First-principles data

Formula; Space group; Functional; Mean Bader effective charge QB of Sr [e]; Mean Bader effective charge QB of Pd [e]; Mean Bader effective charge QB of Ag [e]; Mean Bader effective charge QB of Sn [e]
Ag1 Pd3 Sn4 Sr2; P-4m2; DFT (r2SCAN); 1.42; -0.91; -0.48; 0.09